Compound; Space group; Method; Remark; Energy of formation [eV per atom]
lanthanum platinum iodide LaPtI; No. 164; r2SCAN+D3(BJ); -; -1.57
TaMo₂S₅Se; No. 156; LDA; doubtful: it includes the strain energy of another functional's geometry; -1.07
LiAu₅Al intermetallic; No. 123; r2SCAN+SOC; -; -0.36
MnFePdGa intermetallic; No. 216; BLYP; -; -0.10
orthorhombic Cu₂ZnSiS₄; -; TM; doubtful: it includes the strain energy of another functional's geometry; -0.53
Ba2SrSnO; P4/mmm; LAK; -; -1.56
copper bismuth chromium oxide CuBi₂CrO₆; No. 12; PBEsol; doubtful; -1.28
cesium sodium sulfide Cs₃NaS; No. 221; SOGGA; -; -0.52
LaYSbO2; I4mm; PBEsol; -; -2.75
yttrium zinc germanide YZn₂Ge; No. 38; HSE06; doubtful: it includes the strain energy of another functional's geometry; -0.44
aluminum gallium vanadium oxide AlGaV₂O₈; No. 12; r2SCAN; -; -2.59
In₂Ga₃P₃TeSe₂; No. 25; r2SCAN; -; -0.52
Ti₂MoAl intermetallic; No. 123; HSE06; -; -0.37
scandium indium aluminum nitride ScIn₂AlN₄; No. 38; r2SCAN+rVV10; doubtful: it includes the strain energy of another functional's geometry; -0.93
CaZn2Al; R-3m; WC; -; -0.17
LuCuGe; P63/mmc; r2SCAN; -; -0.70
silver aluminum fluoride Ag₂AlF₅; No. 71; PET-MAD-S 1.6 (machine-learned potential); -; -2.56
Ca₂MgSbBi; No. 36; WC; -; -0.88
zirconium nickel silicide ZrNiSi₂; No. 129; LDA; -; -0.76
Ruddlesden–Popper Sr₃Ti₂O₇; No. 139; AM05; doubtful: it includes the strain energy of another functional's geometry; -3.10
WTi4; C2/m; LDA; doubtful: it includes the strain energy of another functional's geometry; 0.02
cesium gold iodide Cs₃Au₂I; No. 71; HSE06; -; -0.75
Ga₃AlN₃As; No. 156; optB86b-vdW; -; -0.39
titanium tungsten boride TiW₃B₄; No. 25; rev-vdW-DF2; doubtful: it includes the strain energy of another functional's geometry; -0.60